According to r²SCAN, the (010) surface of ZnTiO3 (zinc titanium oxide) (Cmc21, No. 36) (film thickness 13.7 Å) has an ionization energy of 6.45 eV.

According to HSE, the (11-20) surface of TaCrGaC (tantalum chromium gallium carbide) (P-3m1, No. 164) (film thickness 6.0 Å) (remark: doubtful) has a work function of 3.86 eV.

At the HSE level, a (001) film of MoRu6 (about 12 Å thick ({210} on the underlying cubic axes), with Ni for the outermost Ru) shows a work function of 4.45 eV.

At the SG4 level, the (001) surface of TiGaAl (I41/amd) (18.0 Å film) shows a surface energy of 1.85 J/m².

According to r²SCAN, the (010) surface of BaCaSn (Pnma) (7.9 Å film) has an electron affinity of 2.86 eV.

At the r²SCAN level, the (110) surface of Ca-Mg-Y-Zn compound CaMgYZn (P4mm, No. 99) (film thickness 7.6 Å) shows a surface energy of 0.86 J/m².

According to GGA-PBEsol, a neutral O vacancy (site 1 of 3) in BaGeAs2O8 (C2/m) (36-atom cell) has a calculated widest gap near the Fermi level of 2.425 eV and a calculated gap between filled and empty levels of 2.425 eV.

At the r²SCAN level, the (001) surface of VCoSi (Pnma) (10.1 Å film) shows a density of states within about 0.2 eV of the Fermi level of 0.939 states/eV per atom.

At the r²SCAN level, the (100) surface of Sc-Co-Zn compound Sc2Co2Zn (Immm, No. 71) (film thickness 5.9 Å) shows a work function of 4.00 eV.

At the SG4 level, the Ca_La defect (site 2 of 2) in La-Ir-Co-Pt compound La6IrCoPt2 (R3, No. 146) (substitution level 1/24) shows a density of states within about 0.4 eV of the Fermi level of 0.745 states/eV per atom.

According to r²SCAN, the Ru-Co compound Ru5Co7 (P3m1, No. 156) has a density of states within about 0.4 eV of the Fermi level of 0.946 states/eV per atom, a spin polarisation near the Fermi level of -26.59 % and a largest spin moment on one atom of 1.992 μB.

According to GGA-PBEsol, the Nb-Cu-Al compound Nb3Cu2Al4 (C2/m, No. 12) has a density of states within about 0.4 eV of the Fermi level of 0.606 states/eV per atom.